Calculated properties

crystal & space group & system & theory & remark & smallest first-neighbour distance of nitrogen [Å] & d$_{max}$ from N to its first coordination shell [Å] \\
\hline
Fe$_{2}$MnNZn & P4/mmm & (110) biaxial strain, ε = +1% & r2SCAN meta-GGA & doubtful: two programs disagree under PBEsol & 1.888 & 2.029 \\
N (elemental nitrogen) & C2/c & - & rVV10 & - & 1.104 & 1.104 \\
AlBN$_{2}$ & Cm & - & r2SCAN+rVV10 & - & 1.496 & 1.509 \\
ordered Ga$_{0.5}$Al$_{0.5}$BN$_{2}$ & Cm & - & r2SCAN meta-GGA & - & 1.530 & 1.911 \\